DFT results

Calculations on La1 Nb1 O8 Sc1 Ta1 (Cm) with PBEsol yield an electron effective mass m* of 1.69 m_0.